DFT results

Q: What does HSE06 hybrid DFT give for CdSeSnTe (P4/mmm, #123) (pressure: 1 GPa)?
A: The computed E<sub>gap</sub> is 0.00 eV.

Q: What does HSE06 hybrid DFT give for KNbO<sub>3</sub> (potassium niobate) (P4mm, #99)?
A: The lattice parameter along the a axis is 3.956 Å, the lattice parameter c is 4.127 Å, the ρ<sub>calc</sub> is 4.627 g/cc and the mean nearest-neighbour (NN) spacing is 2.079 Å.
In the lab, it shows a = 3.997 Å (tetragonal perovskite). In the lab, KNbO3 (perovskite type) shows a density of 4.62 g/cm³ (X-ray cell volume).

Q: What does r2SCAN+D3(BJ) give for MgO<sub>8</sub>P<sub>4</sub> (P-1, #2) (remark: doubtful)?
A: The electron band mass is 5.20 m0.

Task: estimate the HSE06+D3 result for C<sub>4</sub>H<sub>6</sub>N<sub>6</sub>O<sub>3</sub> (C2/c, #15) (pressure: 3 GPa).
Answer: distance from C to its farthest first-shell neighbor 1.461 Å and ΔV/V -13.66 %